First-principles data

MgO (Fm$\bar{3}$m, #225), recoiling O atom, primary knock-on atom with 6 bonds to Mg, given 20.6 eV of kinetic energy roughly 3° from [110], 44° from head-on with a bonded neighbor, aimed 0.2 Å wide of the O atom 3.0 Å ahead, one 184-atom simulation at 0 K
functional: PBEsol on r2SCAN geometries
remark: not checked against measurements
maximum potential energy along the trajectory relative to the perfect crystal: 15.30 eV

GaAs (F$\bar{4}$3m, #216), recoiling As atom, E$_{recoil}$ = 24.8 eV, single run, T = 0 K, N = 144 atoms, CN = 4 (Ga), PKA direction [-0.08 -1 -0.75], 33° off the PKA→Ga bond vector, impact parameter b = 0.6 Å to As 4.0 Å ahead
functional: RPBE on r2SCAN geometries
remark: not checked against measurements
maximum potential energy along the trajectory relative to the perfect crystal: 17.40 eV

Ge (Fd$\bar{3}$m, #227), recoiling Ge atom, PKA coordinated by 4 Ge, 144-atom supercell, 0 K, recoil direction [-0.04 -0.73 1], 35° from the direction to a bonded neighbor, impact parameter 0.6 Å with the Ge atom 4.0 Å ahead, single trajectory, PKA energy 51.4 eV
functional: r2SCAN molecular dynamics
E$_{pot}$(t = 669.55 fs) − E$_{pot}$(perfect crystal): 21.89 eV
E$_{pot}$(t = 999.03 fs) − E$_{pot}$(perfect crystal): 15.75 eV
E$_{pot}$(t = 1494.67 fs) − E$_{pot}$(perfect crystal): 11.79 eV

Si$_2$N$_2$O, recoiling O atom, sinoite structure, c < b < a, PKA bonded to 2 Si, 200-atom supercell, 0 K, recoil direction about 3° from [0$\bar{1}$0] and 100° from the direction to a bonded neighbor, single trajectory, PKA energy 13.1 eV
functional: r2SCAN molecular dynamics
E$_{pot}$(t = 28.56 fs) − E$_{pot}$(perfect crystal): 11.23 eV
E$_{pot}$(t = 41.89 fs) − E$_{pot}$(perfect crystal): 11.18 eV
E$_{pot}$(t = 61.75 fs) − E$_{pot}$(perfect crystal): 10.42 eV
E$_{pot}$(t = 93.11 fs) − E$_{pot}$(perfect crystal): 10.45 eV
E$_{pot}$(t = 141.5 fs) − E$_{pot}$(perfect crystal): 10.07 eV
E$_{pot}$(t = 208.17 fs) − E$_{pot}$(perfect crystal): 9.58 eV

Si$_3$N$_4$, recoiling Si atom, one simulation in a β-Si$_3$N$_4$-type supercell of 182 atoms at 0 K, atom bound to 4 N atoms given 81 eV of kinetic energy in the [-0.9 -0.1 1 -0.09] direction, 56° off the direction of a bonded atom, along a line passing 1.3 Å from the N atom 3.0 Å further on
functional: r2SCAN molecular dynamics
E$_{pot}$(t = 3.35 fs) − E$_{pot}$(perfect crystal): 7.72 eV
E$_{pot}$(t = 4.82 fs) − E$_{pot}$(perfect crystal): 11.33 eV
E$_{pot}$(t = 7.38 fs) − E$_{pot}$(perfect crystal): 17.34 eV
E$_{pot}$(t = 11.22 fs) − E$_{pot}$(perfect crystal): 27.49 eV
E$_{pot}$(t = 16.23 fs) − E$_{pot}$(perfect crystal): 23.64 eV
E$_{pot}$(t = 24.22 fs) − E$_{pot}$(perfect crystal): 36.49 eV

Si (Fd-3m), recoiling Si atom, bonded to 4 Si, 144-atom cell at 0 K, kicked along [-0.33 -0.95 -1], 49° from pointing at a bonded neighbour, on a line that passes 0.9 Å from the Si atom 3.7 Å ahead, one trajectory after a recoil of 11.9 eV
functional: r²SCAN
remark: not checked against measurements
maximum potential energy along the trajectory relative to the perfect crystal: 11.02 eV

HfO$_2$, recoiling O atom, monoclinic baddeleyite structure, axes a < b < c, β = 99°, bonded to 4 Hf, 192-atom cell at 0 K, kicked about 3° off the line of one of its bonds, towards that neighbour, 3° from pointing at a bonded neighbour, 53° from the c axis, on a line that passes 0.1 Å from the Hf atom 2.1 Å ahead, one trajectory after a recoil of 35.7 eV
functional: PBEsol on r2SCAN geometries
remark: not checked against measurements; the pseudopotentials are a few % off in the closest collision
maximum potential energy along the trajectory relative to the perfect crystal: 32.27 eV

SiO$_2$, recoiling Si atom, alpha-quartz phase, 4 bonds to oxygen, simulation cell of 180 atoms at 0 K, initial velocity roughly 3° from straight at a bond partner, 3° from head-on to a bonded neighbour and 109° from c, O atom 1.6 Å forward along the launch line and 0.1 Å off it, one run with recoil energy 29.7 eV
functional: r²SCAN
remark: not checked against measurements
maximum potential energy along the trajectory relative to the perfect crystal: 21.27 eV